Crystal	Case	Method	Remark	Result
Si0.8La0.2O1.9 gate dielectric on ML molybdenum ditelluride	-	r2SCAN with hybrid band edges	a learned potential made the glass; this method failed its lab check	conduction band lineup (Si0.8La0.2O1.9 measured from MoTe2) 2.299 eV; valence band lineup (MoTe2 measured from Si0.8La0.2O1.9) 4.497 eV
amorphous Ge0.9Al0.1O1.95 on 4H-SiC	-	r2SCAN with hybrid band edges	a learned potential made the glass; this method failed a lab check: barrier for electrons	conduction band lineup (Ge0.9Al0.1O1.95 measured from 4H-SiC) 0.065 eV
TaSi2 on AlGaSb2(110)	-	r2SCAN with HSE06 band edges	this method failed a lab check: a barrier's change between two contacts on one III–V crystal; this method failed a lab check: a barrier's change between two nitrides or other such compounds on Si or Ge	n-type barrier height 0.36 eV; p-type barrier height 0.49 eV
gallium antimonide (001) covered by rhenium	-	r2SCAN with HSE06 band edges	this method failed a lab check: a barrier's change between two contacts on one III–V crystal; this method failed a lab check: a barrier's change between two nitrides or other such compounds on Si or Ge	n-type barrier height 0.48 eV; p-type barrier height 0.06 eV
YB12 on InGaP2(110)	-	r2SCAN with HSE06 band edges	this method failed its lab check	n-type barrier height 0.61 eV; p-type barrier height 1.13 eV
hexagonal tantalum disilicide (10-11) on tetragonal Ca4As2O(101)	-	r2SCAN+rVV10 with HSE06 band edges	this method failed a lab check: a barrier's change between two metals on one substrate	n-type barrier height 0.89 eV; p-type barrier height 0.97 eV
Hf0.6Zr0.4O2 gate dielectric on SiGe	-	r2SCAN with hybrid band edges	a learned potential made the glass; this method failed its lab check	conduction band lineup (Hf0.6Zr0.4O2 measured from SiGe) 1.803 eV; valence band lineup (SiGe measured from Hf0.6Zr0.4O2) 3.114 eV
diamond(001) covered by chromium monoboride	-	r2SCAN with HSE06 band edges	this method failed its lab check	n-type barrier height 4.37 eV; p-type barrier height 0.93 eV
tetragonal ditungsten boride (001) on tetragonal Ga2AsP(001) [zincblende (100)]	-	r2SCAN+rVV10 with HSE06 band edges	this method failed a lab check: a barrier's change between two metals on one substrate	n-type barrier height 1.11 eV; p-type barrier height 0.65 eV
OsO2 on β-Ga2O3(001)	-	r2SCAN with HSE06 band edges	this method failed its lab check	n-type barrier height 1.49 eV; p-type barrier height 2.70 eV
Pnma Pd3B(010) on Pnma TaVO5(100)	-	r2SCAN+rVV10 with HSE06 band edges	this method failed a lab check: a barrier's change between two metals on one substrate	n-type barrier height 0.01 eV; p-type barrier height 3.48 eV
monoclinic Pt3Si(110) on hexagonal molybdenum ditelluride (0001)	-	r2SCAN+rVV10 with HSE06 band edges	this method failed a lab check: a barrier's change between two metals on one substrate	n-type barrier height 0.47 eV; p-type barrier height 0.74 eV
β-Ga2O3(001) covered by lanthanum	-	r2SCAN with HSE06 band edges	this method failed its lab check	n-type barrier height -0.09 eV; p-type barrier height 4.28 eV
P63/mmc Tc(0001) on Pnma NdBO3(011)	-	r2SCAN+rVV10 with HSE06 band edges	this method failed a lab check: a barrier's change between two metals on one substrate; 4f levels left out	n-type barrier height 3.35 eV; p-type barrier height 3.07 eV
zirconium silicon selenide/ML h-BN junction	-	r2SCAN+rVV10 with HSE06 band edges	-	n-type barrier height 3.721 eV; p-type barrier height 1.90 eV
gallium nitride (000-1) covered by TiRu	-	r2SCAN with HSE06 band edges	this method failed its lab check	n-type barrier height 1.34 eV; p-type barrier height 1.82 eV
monolayer MoTe2 on Sb(0001)	-	r2SCAN+rVV10 with HSE06 band edges	this method failed a lab check: a barrier's change between two contacts, against spectra	n-type barrier height 0.341 eV; p-type barrier height 1.034 eV
substitutional N on the C site at the Ti3SiC2(0001)/4H-SiC(0001) interface	3.05×10¹⁴ per cm²	HSE06	the cell has a built-in field; an idealized interface; the same calculation in r2SCAN failed its lab check on Si and Ge	Schottky barrier height for electrons, φBn 1.01 eV; p-type SBH 2.12 eV
NbNi3 on GaAs(001)	-	r2SCAN with HSE06 band edges	this method failed its lab check	n-type barrier height 0.72 eV; p-type barrier height 0.50 eV
monolayer WSe2 on TiC(100)	-	r2SCAN+rVV10 with HSE06 band edges	this method failed a lab check: a barrier's change between two contacts, against spectra	n-type barrier height 0.984 eV; p-type barrier height 0.765 eV
corundum-structured alumina(01−12)/tantalum(110) interface	-	r2SCAN+rVV10 with HSE06 band edges	-	n-type barrier height 3.57 eV
AlGaN2(0001) covered by IrSn	-	r2SCAN with HSE06 band edges	this method failed its lab check	n-type barrier height 1.83 eV; p-type barrier height 2.35 eV
Zr3Si2 on Si(001), with segregated Pd	-	r2SCAN with HSE06 band edges	this method failed its lab check	n-type barrier height 0.20 eV; p-type barrier height 0.92 eV
Yb3Si5 on InGaAs2(001)	-	r2SCAN with HSE06 band edges	this method failed a lab check: a barrier's change between two contacts on one III–V crystal; this method failed a lab check: a barrier's change between two nitrides or other such compounds on Si or Ge	n-type barrier height -0.10 eV; p-type barrier height 0.62 eV
TiNi on AlGaN2(000-1)	-	r2SCAN with HSE06 band edges	this method failed its lab check	n-type barrier height 1.55 eV; p-type barrier height 2.64 eV
amorphous Hf0.9Al0.1O1.67N0.19 on GaN	-	r2SCAN with hybrid band edges	a learned potential made the glass; this method failed a lab check: barrier for electrons	conduction band lineup (Hf0.9Al0.1O1.67N0.19 measured from GaN) 1.583 eV
cubic PtSn2(110) on rhombohedral praseodymium aluminate (10-14)	-	r2SCAN+rVV10 with HSE06 band edges	this method failed a lab check: a barrier's change between two metals on one substrate; 4f levels left out	n-type barrier height 1.19 eV; p-type barrier height 4.25 eV
lead tungstate (001)/ruthenium(0001) interface	-	r2SCAN+rVV10 with HSE06 band edges	-	n-type barrier height 1.81 eV
3C-SiC(001) covered by Mo3S4	-	r2SCAN with HSE06 band edges	this method failed its lab check	n-type barrier height -0.13 eV; p-type barrier height 2.35 eV
Re3B on CdZnTe2(110)	-	r2SCAN with HSE06 band edges	this method failed its lab check	n-type barrier height 0.29 eV; p-type barrier height 1.18 eV
Te in place of Si at the interface of TiSi(001) on Si(111)	1.95×10¹⁴ per cm²	HSE06	this method puts another site lower; a lone dopant may differ; an idealized interface; the same calculation in r2SCAN failed its lab check	Schottky barrier height for electrons, φBn 0.15 eV; p-type SBH 1.00 eV
SiGe(110) covered by Pt7Cu	-	r2SCAN with HSE06 band edges	this method failed its lab check	n-type barrier height 0.82 eV; p-type barrier height 0.21 eV